[r²SCAN] CuNiRhZn [F-43m], (110) surface plane, 4.1 Å slab: net magnetization = 0.27 μB per atom
[r²SCAN] GdOPZn [R-3m], (11-20) surface plane, 3.9 Å slab: net magnetization = 1.75 μB per atom
[GGA-PBEsol] CoPt2 [Cmcm], (001) surface plane, 5.7 Å slab: net magnetization = 0.90 μB per atom
[GGA-PBEsol] Ca3Co4Ga2 [C2/m], (010) surface plane, 4.1 Å slab: net magnetization = 0.50 μB per atom
[HSE06] MgS8V4 [F-43m], (001) surface plane, 4.9 Å slab: net magnetization = 0.46 μB per atom
[r²SCAN] RbSe2Ti [C2/c], (001) surface plane, 5.5 Å slab: net magnetization = 0.25 μB per atom
[GGA-PBEsol] Au2MgMn [P4/mmm], (110) surface plane, 9.1 Å slab: net magnetization = 1.05 μB per atom
[GGA-PBEsol] GdHg [Pm-3m], (110) surface plane, 13.1 Å slab: net magnetization = 3.68 μB per atom